compound  symmetry  system  functional  mean outward shift of the defect site's first shell of neighbours [Å]  largest shift of a host atom [Å]
tetragonal Pt₂CuAl  P4/mmm  neutral vacant platinum site, calculated in a cell of 32 atoms  DFT-PBE  -0.049  0.066